PET-MAD-S 1.6 (machine-learned potential) gives Pt2Mo-type Ni₂Mo an atomic volume of 12.0 Å³/atom.